Task: estimate the GGA-PBEsol result for HfSnS4 in Imma, no. 74.
Answer: unit cell dimension a 7.198 Å, lattice parameter b 7.297 Å, c-axis lattice parameter 10.40 Å, volumetric mass density 5.171 g cm⁻³ and mean nearest-neighbour (NN) spacing 2.540 Å

Task: estimate the GGA-PBEsol result for Zr2VRu3Si3 in Amm2 (+2% biaxial strain in the (001) plane).
Answer: unit cell dimension a 3.707 Å, lattice parameter b 11.33 Å, c-axis lattice parameter 6.518 Å, volumetric mass density 7.532 g cm⁻³, mean nearest-neighbour (NN) spacing 2.520 Å and shortest V–neighbor distance in the first coordination shell 2.605 Å